At the MACE-MPA-0 (machine-learned potential) level, O6 Sn1 Ti1 Yb2 [P4/mmm] shows an enthalpy of formation of -2.84 eV atom⁻¹. According to DFT-PBEsol, Al2 As1 In1 Sb2 [P3m1] has an enthalpy of formation of -0.15 eV atom⁻¹. At the DFT-PBEsol level, Co7 Fe1 [Cmm2] (remark: doubtful: it includes the strain energy of another functional's geometry) shows an enthalpy of formation of 0.03 eV atom⁻¹. According to r2SCAN+rVV10, Sb1 Sc1 Se2 Te1 [R3m] (remark: doubtful: it includes the strain energy of another functional's geometry) has an enthalpy of formation of -1.04 eV atom⁻¹. According to DFT-PBEsol, C1 Mo1 N1 Ta1 [R3m] has an enthalpy of formation of -0.56 eV atom⁻¹. At the PBE+U level, Ca3 Ni2 O6 [R-3c] shows an enthalpy of formation of -2.29 eV atom⁻¹. At the DFT-PBEsol level, As4 C1 Hf5 [R-3m] shows an enthalpy of formation of -0.92 eV atom⁻¹. At the DFT (r2SCAN) level, cubic LaTiO3 shows an enthalpy of formation of -3.53 eV atom⁻¹. At the DFT (LDA) level, Co2 Ni1 Si6 [P-3m1] shows an enthalpy of formation of -0.59 eV atom⁻¹. According to DFT-PBEsol, TiRu2NbO8 [Cmmm] (remark: doubtful) has an enthalpy of formation of -1.97 eV atom⁻¹. At the DFT-PBE level, In3As2Sb [Cm] shows an enthalpy of formation of -0.18 eV atom⁻¹. According to PBE+D3, ordered Mg0.2Hg0.2Zn0.6Se [R3m] (remark: doubtful: the cell isn't fully relaxed) has an enthalpy of formation of -0.69 eV atom⁻¹. At the DFT-PBEsol level, La2 O6 W1 [Ccce] shows an enthalpy of formation of -3.08 eV atom⁻¹. When La2 O6 W1 (phase not stated) is measured, the formation enthalpy is -2807 kJ/mol, or -3.233 eV/atom. According to DFT (r2SCAN), Pb3 S3 Se2 Zn2 [Cm] has an enthalpy of formation of -0.67 eV atom⁻¹. At the DFT-PBEsol level, Be3 Cd3 S5 Se1 [P3m1] shows an enthalpy of formation of -0.70 eV atom⁻¹. According to DFT-PBEsol, CrFePt2Ni4 [Pmmm] (remark: doubtful: it includes the strain energy of another functional's geometry) has an enthalpy of formation of -0.13 eV atom⁻¹. At the DFT-PBE level, Ga1 P1 [P6_3/mmc] shows an enthalpy of formation of 0.02 eV atom⁻¹. As measured, Ga1 P1 (zincblende, F-43m) has a formation enthalpy of -102.5 kJ/mol (300 K). According to DFT-PBE, FeNiO2 [Fd-3m] (remark: not the ground state) has an enthalpy of formation of -0.68 eV atom⁻¹. According to PBE+rVV10L, Ru2GeSi [P21] (remark: doubtful: it includes the strain energy of another functional's geometry) has an enthalpy of formation of -0.45 eV atom⁻¹. According to MACE-MPA-0 (machine-learned potential), D022 TaAl3 has an enthalpy of formation of -0.34 eV atom⁻¹. Experiment gives it a formation enthalpy of -26.1 kcal/mol (298 K). According to SevenNet-0 (machine-learned potential), Au2AgSn3 [R-3c] has an enthalpy of formation of -0.14 eV atom⁻¹. According to AM05, fluorite-type Al2Cu (initial space group: Fm-3m) has an enthalpy of formation of -0.13 eV atom⁻¹. Measurements on Al2Cu (I4/mcm) find a formation enthalpy of -9.75 kcal/mol, or -0.141 eV/atom (298 K). According to MS2, Cu2GaInO4 [P-3m1] (remark: doubtful: it includes the strain energy of another functional's geometry) has an enthalpy of formation of -1.17 eV atom⁻¹. At the DFT-PBE level, C1 Ge3 Ti4 [P-43m] (remark: doubtful: it includes the strain energy of another functional's geometry) shows an enthalpy of formation of 0.23 eV atom⁻¹.